Computed values

PBEsol run on L12 VRh3, manganese replacing vanadium (Mn_V), 1 in 8 finished: N(E) within ~0.4 eV of E_F = 0.793 states/eV per atom, spin polarization around the Fermi energy = 10.92 %, net magnetic moment of the simulation cell (spin only) = 3.111 μ_B, largest local spin magnetic moment μ_spin = 3.220 μ_B
PBEsol run on NaIrPb2O6 (space group R3, #146), neutral lead antisite on the sodium site (PbNa), 40-atom cell finished: N(E) within ~0.4 eV of E_F = 0.371 states/eV per atom
MS-B86bl run on Nb4N5 (space group I4/m, #87) finished: N(E) within ~0.4 eV of E_F = 0.233 states/eV per atom
HSE06 run on HfTiN2 (space group P63/mmc, #194), neutral nitrogen self-interstitial (N_i), 32-atom cell finished: N(E) within ~0.4 eV of E_F = 0.108 states/eV per atom
r2SCAN run on Sr2Pd3P3 (space group Immm), Ca substituting for Sr (next to 6 P and 8 Pd), 25% Ca finished: N(E) within ~0.4 eV of E_F = 0.333 states/eV per atom
r2SCAN+D3(BJ)-ATM run on Ge5Si3C6 (space group P1, #1), neutral silicon antisite on the carbon site (SiC) (site 4 of 6), 28-atom cell finished: N(E) within ~0.4 eV of E_F = 0.095 states/eV per atom
r2SCAN run on VMo4Ge3 (space group C2/c, #15), neutral molybdenum-site vacancy (v_Mo), 32-atom cell finished: N(E) within ~0.4 eV of E_F = 0.612 states/eV per atom
PBEsol run on HfZr6In (space group P-6m2) finished: N(E) within ~0.4 eV of E_F = 0.999 states/eV per atom